Calculated properties

- orthorhombic Y₂Al [Pnma, no. 62]: r2SCAN meta-GGA Vzz at the Al nucleus -1.08 ×10²¹ V/m², asymmetry parameter of the electric field gradient at Al 0.63, unsigned quadrupole coupling constant (QCC) of Al 3.82 MHz, highest Al NQR frequency 1.07 MHz